Simulation summary

At the r²SCAN+rVV10 on rev-vdW-DF2 geometries level, an ordered monolayer of the phosphonic acid C12H27O3P (R-PO(OH)2 → RPO3H* + ½ H2, R = dodecyl) on bare WC(0001), ending in W (surface density 3.42 molecules per nm², 1 in each cell) (remark: this kind of calculation missed its lab check; such changes were mostly too negative) shows a change in work function on coating of -2.70 eV. At the HSE06 hybrid DFT level, molybdenum in an interstitial position in alpha-Al$_{2}$O$_{3}$ (charge +1, spin 1/2, about Ci symmetry, nucleus: O with 4 Al at 1.87 to 2.11 Å and 1 Mo at 2.14 Å, 2.14 Å from the atom with the most spin, mean of 2 alike) shows a principal ¹⁷O hyperfine value (smallest in size) of 2.20 MHz, a principal ¹⁷O hyperfine value (middle in size) of 2.64 MHz, a principal ¹⁷O hyperfine value (largest in size) of -5.17 MHz and a core-polarization part of the isotropic ¹⁷O hyperfine coupling of 1.22 MHz.